Computed values

Ir$_2$La$_2$Si$_2$C in C2/m; r²SCAN; average atomic basin volume of lanthanum from Bader analysis 21.4 Å^3; average atomic basin volume of iridium from Bader analysis 22.3 Å^3; average atomic basin volume of silicon from Bader analysis 17.4 Å^3; average atomic basin volume of carbon from Bader analysis 11.8 Å^3
Mn$_2$CuSe$_2$S$_2$ in F$\bar{4}$3m; r²SCAN; average atomic basin volume of copper from Bader analysis 14.3 Å^3; average atomic basin volume of manganese from Bader analysis 10.2 Å^3; average atomic basin volume of selenium from Bader analysis 25.2 Å^3; average atomic basin volume of sulfur from Bader analysis 23.4 Å^3
La2Fe4Sb5 in Cm; r²SCAN; average atomic basin volume of lanthanum from Bader analysis 23.2 Å^3; average atomic basin volume of iron from Bader analysis 13.7 Å^3; average atomic basin volume of antimony from Bader analysis 31.0 Å^3
ReH$_2$Br$_6$ in P2$_1$/c; r²SCAN+rVV10; average atomic basin volume of rhenium from Bader analysis 15.1 Å^3; average atomic basin volume of hydrogen from Bader analysis 3.6 Å^3; average atomic basin volume of bromine from Bader analysis 32.9 Å^3
Cs2Np2ZrSe6 in C2/m; r²SCAN+rVV10; average atomic basin volume of cesium from Bader analysis 38.4 Å^3; average atomic basin volume of neptunium from Bader analysis 22.1 Å^3; average atomic basin volume of zirconium from Bader analysis 13.9 Å^3; average atomic basin volume of selenium from Bader analysis 37.2 Å^3
NaAcRuH6 in P3m1; r²SCAN; average atomic basin volume of sodium from Bader analysis 9.0 Å^3; average atomic basin volume of actinium from Bader analysis 24.3 Å^3; average atomic basin volume of ruthenium from Bader analysis 17.4 Å^3; average atomic basin volume of hydrogen from Bader analysis 8.3 Å^3
AuPd$_8$Y$_3$ in R3m; r²SCAN; average atomic basin volume of yttrium from Bader analysis 15.1 Å^3; average atomic basin volume of palladium from Bader analysis 18.7 Å^3; average atomic basin volume of gold from Bader analysis 22.9 Å^3
Ti$_2$MnO$_5$ in C2/c; r²SCAN+U; average atomic basin volume of manganese from Bader analysis 9.8 Å^3; average atomic basin volume of titanium from Bader analysis 7.0 Å^3; average atomic basin volume of oxygen from Bader analysis 12.9 Å^3
Ga$_2$Te$_2$IBr in Cm; r²SCAN+rVV10; average atomic basin volume of gallium from Bader analysis 16.5 Å^3; average atomic basin volume of tellurium from Bader analysis 44.0 Å^3; average atomic basin volume of iodine from Bader analysis 47.9 Å^3; average atomic basin volume of bromine from Bader analysis 41.4 Å^3
Ga$_4$MgLa$_5$ in P4/mmm; r²SCAN; average atomic basin volume of lanthanum from Bader analysis 26.1 Å^3; average atomic basin volume of magnesium from Bader analysis 29.0 Å^3; average atomic basin volume of gallium from Bader analysis 29.6 Å^3
C$_{12}$H$_9$N$_5$PtS$_2$ in P$\bar{1}$; r²SCAN+rVV10; average atomic basin volume of platinum from Bader analysis 21.4 Å^3; average atomic basin volume of carbon from Bader analysis 10.3 Å^3; average atomic basin volume of nitrogen from Bader analysis 16.2 Å^3; average atomic basin volume of hydrogen from Bader analysis 5.7 Å^3; average atomic basin volume of sulfur from Bader analysis 25.7 Å^3
Na2CoS2 in Ibam; r²SCAN; average atomic basin volume of sodium from Bader analysis 9.8 Å^3; average atomic basin volume of cobalt from Bader analysis 12.3 Å^3; average atomic basin volume of sulfur from Bader analysis 34.6 Å^3
LaSbS$_3$ in P2$_1$/c; r²SCAN+rVV10; average atomic basin volume of lanthanum from Bader analysis 20.8 Å^3; average atomic basin volume of antimony from Bader analysis 24.5 Å^3; average atomic basin volume of sulfur from Bader analysis 27.7 Å^3
Ba7Ta2Nb4O21 in R-3m; r²SCAN; average atomic basin volume of barium from Bader analysis 21.6 Å^3; average atomic basin volume of tantalum from Bader analysis 9.2 Å^3; average atomic basin volume of niobium from Bader analysis 9.7 Å^3; average atomic basin volume of oxygen from Bader analysis 13.1 Å^3
RuCuAl2 in Cmme; r²SCAN; average atomic basin volume of ruthenium from Bader analysis 25.7 Å^3; average atomic basin volume of copper from Bader analysis 14.8 Å^3; average atomic basin volume of aluminum from Bader analysis 6.1 Å^3
α-mercuric chromate; r²SCAN; average atomic basin volume of mercury from Bader analysis 18.3 Å^3; average atomic basin volume of chromium from Bader analysis 7.3 Å^3; average atomic basin volume of oxygen from Bader analysis 15.2 Å^3
Ti4CuAg in P4/mmm; r²SCAN; average atomic basin volume of titanium from Bader analysis 13.6 Å^3; average atomic basin volume of copper from Bader analysis 18.1 Å^3; average atomic basin volume of silver from Bader analysis 21.9 Å^3
hexagonal close-packed sodium; r²SCAN; average atomic basin volume of sodium from Bader analysis 26.7 Å^3
Co$_{13}$La$_6$Sb in I4/mcm; r²SCAN; average atomic basin volume of lanthanum from Bader analysis 26.2 Å^3; average atomic basin volume of cobalt from Bader analysis 13.9 Å^3; average atomic basin volume of antimony from Bader analysis 41.2 Å^3
RhLa$_2$Se in R$\bar{3}$m; r²SCAN+rVV10; average atomic basin volume of lanthanum from Bader analysis 22.8 Å^3; average atomic basin volume of rhodium from Bader analysis 30.7 Å^3; average atomic basin volume of selenium from Bader analysis 33.3 Å^3
Cs2PaCl6 in Fm-3m; r²SCAN+rVV10; average atomic basin volume of cesium from Bader analysis 37.8 Å^3; average atomic basin volume of protactinium from Bader analysis 19.1 Å^3; average atomic basin volume of chlorine from Bader analysis 33.1 Å^3
AuMgF$_6$ in R$\bar{3}$; r²SCAN; average atomic basin volume of magnesium from Bader analysis 4.6 Å^3; average atomic basin volume of gold from Bader analysis 12.9 Å^3; average atomic basin volume of fluorine from Bader analysis 14.0 Å^3
InCu$_2$S$_3$ in Fdd2; r²SCAN; average atomic basin volume of copper from Bader analysis 13.5 Å^3; average atomic basin volume of indium from Bader analysis 18.3 Å^3; average atomic basin volume of sulfur from Bader analysis 24.5 Å^3
Ga$_3$Mg$_8$Ge$_2$ in Cmmm; r²SCAN; average atomic basin volume of magnesium from Bader analysis 7.6 Å^3; average atomic basin volume of gallium from Bader analysis 38.6 Å^3; average atomic basin volume of germanium from Bader analysis 47.8 Å^3
RbFr$_2$SiF$_7$ in Cmmm; r²SCAN; average atomic basin volume of francium from Bader analysis 37.4 Å^3; average atomic basin volume of rubidium from Bader analysis 27.1 Å^3; average atomic basin volume of silicon from Bader analysis 2.3 Å^3; average atomic basin volume of fluorine from Bader analysis 15.2 Å^3
vanadium sesquioxide (V$_2$O$_3$) in P2$_1$/c; r²SCAN+U; average atomic basin volume of vanadium from Bader analysis 8.7 Å^3; average atomic basin volume of oxygen from Bader analysis 12.8 Å^3
Ga$_4$AuPdY$_2$ in Amm2; r²SCAN; average atomic basin volume of yttrium from Bader analysis 15.5 Å^3; average atomic basin volume of palladium from Bader analysis 21.9 Å^3; average atomic basin volume of gold from Bader analysis 24.8 Å^3; average atomic basin volume of gallium from Bader analysis 17.9 Å^3
AgPd2AuO4 in P2/m; r²SCAN; average atomic basin volume of silver from Bader analysis 17.2 Å^3; average atomic basin volume of palladium from Bader analysis 13.1 Å^3; average atomic basin volume of gold from Bader analysis 21.9 Å^3; average atomic basin volume of oxygen from Bader analysis 10.1 Å^3
HfPu$_3$Tl$_3$Te$_8$ in R$\bar{3}$m; r²SCAN+rVV10; average atomic basin volume of thallium from Bader analysis 32.5 Å^3; average atomic basin volume of plutonium from Bader analysis 23.4 Å^3; average atomic basin volume of hafnium from Bader analysis 15.5 Å^3; average atomic basin volume of tellurium from Bader analysis 43.9 Å^3
Zn$_2$AgSr$_2$ in C2/m; r²SCAN; average atomic basin volume of strontium from Bader analysis 22.6 Å^3; average atomic basin volume of silver from Bader analysis 32.0 Å^3; average atomic basin volume of zinc from Bader analysis 31.6 Å^3
La5Y2In4 in P2/m; r²SCAN; average atomic basin volume of lanthanum from Bader analysis 29.9 Å^3; average atomic basin volume of yttrium from Bader analysis 19.5 Å^3; average atomic basin volume of indium from Bader analysis 37.7 Å^3
ZnNaKS$_2$ in C2/c; r²SCAN+rVV10; average atomic basin volume of potassium from Bader analysis 23.1 Å^3; average atomic basin volume of sodium from Bader analysis 9.4 Å^3; average atomic basin volume of zinc from Bader analysis 14.1 Å^3; average atomic basin volume of sulfur from Bader analysis 36.8 Å^3